Computed values

## In3Zn2Sc3 [P-62m]
r²SCAN results
modulus of rigidity (G): 43.5 GPa
modulus of elasticity in tension: 109 GPa
Poisson's ratio (μ): 0.26
density: 6.17 g cm⁻³
bulk modulus (K): 75.1 GPa
AU: 1.7

## La2Ti2O7 [Cmc21]
r2SCAN+SOC results
spin splitting of the valence band: 3 meV
CB spin splitting: 0.00 meV

## Cu2RhMg [P4/mmm]
r²SCAN results
bulk modulus B0: 140 GPa

## Fr2USe4 [I4/mmm]
r2SCAN+rVV10 shifted to the HSE06 gap results
computed excess of the optical onset over the energy gap: 0.02 eV
direct-transition absorption onset at α = 10 × 10⁴ cm⁻¹: 1.07 eV
α_direct at λ = 589 nm: 18 per μm
ideal PCE at 0.5 μm absorber thickness (direct transitions only): 30.1 %